[rev-vdW-DF2] SiH2CH3 adsorbed on Si-terminated NiSi2(111) precovered with 1.7 PF3 per nm², 1.15 nm² cell (remark: an adsorbed state may be short-lived): shortest Si-Si bond length at the adsorbate/surface interface = 2.35 angstrom, C–H bond length in the adsorbate = 1.10 angstrom, C–Si bond length in the adsorbate = 1.88 angstrom, Si–H bond length in the adsorbate = 1.50 angstrom
[rev-vdW-DF2] SiH2I adsorbed on the silicon-terminated (112) face of tetragonal MoSi2 already covered with 6.5 bromine atoms per square nanometer, surface cell area 1.24 nm² (remark: the surface itself rearranges; the layer has a lower arrangement that the search missed): shortest Si-Si bond length at the adsorbate/surface interface = 2.41 angstrom, max. Si-H bond length (adsorbate) = 1.49 angstrom, Si–I bond length in the adsorbate = 2.48 angstrom